ZrN [Fm-3m], under equibiaxial tensile strain in the (110) plane, relaxed along the normal
functional: DFT (r2SCAN)
remark: past the first instability in r2SCAN
lowest normal-mode frequency of a small supercell at biaxial strain ε = 10% (centre-of-mass translations omitted, negative for an unstable mode): -0.49 THz
lowest normal-mode frequency of a small supercell at biaxial strain ε = 12% (centre-of-mass translations omitted, negative for an unstable mode): -2.54 THz
lowest normal-mode frequency of a small supercell at biaxial strain ε = 20% (centre-of-mass translations omitted, negative for an unstable mode): -7.42 THz

AlP [F-43m], sheared along [-1-12] on (111), cell otherwise free to relax
functional: DFT (r2SCAN)
remark: past the first instability in r2SCAN
lowest phonon frequency on a small supercell's q-grid at shear strain γ = 28% (zone-center acoustic modes omitted, negative for an unstable mode): 2.00 THz
lowest phonon frequency on a small supercell's q-grid at shear strain γ = 31.5% (zone-center acoustic modes omitted, negative for an unstable mode): -0.65 THz

CuAl2 [I4/mcm], C16 structure, in shear on (110) along [001], other stresses relaxed
functional: DFT (r2SCAN)
remark: the structure may change to another form before the highest stress; past the first instability in r2SCAN
lowest phonon frequency on a small supercell's q-grid at shear strain γ = 31.5% (zone-center acoustic modes omitted, negative for an unstable mode): -2.68 THz

BAs [F-43m], compressive loading in the [111] direction, uniaxial stress state
functional: DFT (r2SCAN)
lowest phonon frequency at 22% compressive strain (small-supercell wavevectors, translational modes excluded, negative if imaginary): 3.99 THz